ωB97M-V//ωB97X-D3(BJ) run on gaseous Hf(GeH3)(NMe2)3, name: tris(dimethylamido)(germyl)hafnium finished: change in cation energy upon geometry optimization from the neutral structure = -0.68 eV